First-principles data

VNi2Si3 (R3m), neutral Ni vacancy (next to 5 Si and 3 V), 24-atom cell | HSE | DOS within ~0.4 eV of E$_F$ 0.289 states/eV per atom
NaLaTi2O6 (Pmn21), neutral O vacancy (site 2 of 4), 40-atom cell | DD-RSH-CAM (remark: doubtful) | total spin magnetic moment of the cell 2 Bohr magnetons